DFT results

compound, symmetry, theory, result
TlCu(CO3)(OH), P6_3/m, r2SCAN+U+rVV10, Cu spin moment magnitude (with SOC) 0.73 μ_B; net spin moment μ_S from a spin-orbit calculation 1.00 μB per formula unit
Zr6Ru5Pt, Immm, r2SCAN, interband imaginary permittivity ε″ at 3 eV 18; interband imaginary permittivity ε″ at 5 eV 13
Ca3NiAl3Si2, P-62m, r2SCAN, computed band gap E_g 0.00 eV
CmPoCl, Pnma, r2SCAN+rVV10, volume per atom 27.5 A^3/atom
C8H8ClNO, Cc, r2SCAN+rVV10, principal component of the electric field gradient at the oxygen site -14.7 ×10²¹ V/m²; O quadrupolar asymmetry parameter η_Q 0.30; magnitude of C_Q(O) 9.09 MHz; highest-frequency O NQR line 2.68 MHz; principal component of the electric field gradient at the nitrogen site -6.38 ×10²¹ V/m²; N quadrupolar asymmetry parameter η_Q 0.53
Pa2SI8, C2/m, r2SCAN+rVV10, volume per atom 47.8 A^3/atom
MnSiN2, Pna21, r2SCAN, magnetic moment 0.00 μ_B/atom
Bi3Te2Se2, C2/m, r2SCAN+rVV10, volume-normalized absorption cross section of a small nanosphere in water (400–700 nm) 8.0 μm²/μm³; volume-normalized absorption cross section of a small nanosphere in water (700–1350 nm) 4.9 μm²/μm³
Ho2BiO2, I4/mmm, r2SCAN, formation enthalpy -3.00 eV atom⁻¹
PtCu2Al6, Immm, r2SCAN, bulk modulus B 116 GPa
Al8SiO14, Pmc2_1, r2SCAN, E_hull 104 meV atom⁻¹; cohesion energy 6.35 eV atom⁻¹; density 2.99 g/cm³
Na3Nd(BO3)2, P21/c, r2SCAN, elastic stiffness C11 171 GPa; elastic stiffness C12 31.6 GPa; elastic stiffness C13 42.1 GPa; elastic stiffness C22 103 GPa; elastic stiffness C23 54.5 GPa; elastic stiffness C33 102 GPa
La2ZnSn2, C2/m, r2SCAN, La 5d PDOS at E_F (states/eV/La atom) 0.30; La 4f PDOS at E_F (states/eV/La atom) 0.036; Zn 3d PDOS at E_F (states/eV/Zn atom) 0.005; Sn 5s PDOS at E_F (states/eV/Sn atom) 0.006; Sn 5p PDOS at E_F (states/eV/Sn atom) 0.095
Sr3Zn2Bi4, C2/m, r2SCAN+rVV10, interband imaginary permittivity ε″ at 0.5 eV 27; interband imaginary permittivity ε″ at 0.75 eV 24; interband imaginary permittivity ε″ at 1 eV 16; interband imaginary permittivity ε″ at 1.25 eV 11; interband imaginary permittivity ε″ at 1.5 eV 11; interband imaginary permittivity ε″ at 2 eV 12
YIn4Br7, C2/m, r2SCAN + spin-orbit coupling, energy separation of the spin-split valence bands 0.00 meV; VB spin-splitting coefficient α 0.00 eV Å; conduction-band spin splitting Δ_c 0.00 meV; spin-splitting parameter α of the conduction band 0.00 eV Å
La2NiPdP2, P-6m2, r2SCAN, resistivity–mean free path product along the worst axis 85.7 ×10⁻¹⁶ Ω m²
Ca3Rh2Zn, R-3c, r2SCAN, average Bader volume per Ca atom 15.6 Å³; average Bader volume per Rh atom 35.6 Å³; average Bader volume per Zn atom 26.8 Å³
La2ZrPt4Ga3, P-4m2, r2SCAN, principal component of the electric field gradient at the lanthanum site 6.53 ×10²¹ V/m²; La quadrupolar asymmetry parameter η_Q 0.34; magnitude of C_Q(La) 32.5 MHz; highest-frequency La NQR line 6.89 MHz; principal component of the electric field gradient at the zirconium site 6.90 ×10²¹ V/m²; Zr quadrupolar asymmetry parameter η_Q 0.00
ErHg2, P6/mmm, r2SCAN, reflectance at a wavelength of 450 nm 46 %; reflectance at a wavelength of 550 nm 52 %; reflectance at a wavelength of 633 nm 57 %; reflectance at a wavelength of 650 nm 57 %
HfTiW14, Cmmm, r2SCAN, volume per atom 16.1 A^3/atom
BaIn2GaSn, Imm2, r2SCAN, bulk modulus B 42 GPa
C26H18Mn4N20O10, P-1, r2SCAN+rVV10, N 2p orbital occupancy per atom 3.2; occupied N 2p band center relative to the Fermi level -6.12 eV; H 1s orbital occupancy per atom 0.6; occupied H 1s band center relative to the Fermi level -7.74 eV
VCo5Ni6, Immm, r2SCAN, Bader partial charge averaged over V sites 1.12 e; Bader partial charge averaged over Co sites 0.08 e; Bader partial charge averaged over Ni sites -0.25 e
Li2PaMoO6, P-1, r2SCAN, magnetic moment 0.10 μ_B/atom